compound & symmetry & theory & remark & energy of mixing from ZrS2I2 and ZrO2I2 in the P-1 structure [meV/atom] \\
\hline
I4 O1 S3 Zr2 & P1, no. 1 & r²SCAN+D3(BJ) & - & -29.23 \\
ZrSOI2 & P-1 & LDA & doubtful: it includes the strain energy of another functional's geometry & -68.86 \\